Simulation summary

According to HSE06 ΔSCF on r²SCAN+rVV10 geometries, a surface O atom (bonded to H and Zn, and to Si of the adsorbate; donating an H bond to O; 0.6 Å above the adsorbate-free surface's top heavy atom) beside intact adsorbed trisilylamine on hydroxylated wurtzite ZnO(0001), with 5.6 bridging OH per nm² (coverage 0.92 per nm²) (remark: its lab check passed, but had no case like this; the slab has an unscreened polarization field; the slab's own field lowers the top's lines by roughly 0.2 eV against the substrate's; at best metastable, as a reacted form is lower; a bond of the surface opens) has an EB(O 1s) (adsorbate-free surface E_vac = 0, calibrated to one experimental line) of 534.49 eV and an O 1s BE shift from the substrate signal of 1.37 eV.
At the r²SCAN ΔSCF on r²SCAN+rVV10 geometries level, an O atom (bonded to C; one of 5 alike) of intact adsorbed Mo(CO)6 on bare GaN(101̄0) surface (coverage 1.01 per nm²) (remark: its lab check passed, but had no case like this) shows an EB(O 1s) (adsorbate-free surface E_vac = 0, calibrated to one experimental line) of 538.54 eV.